OZr3 (P6322), (11-20) face, 5.6 Å thick film
functional: hybrid DFT (HSE06)
workfunction: 3.04 eV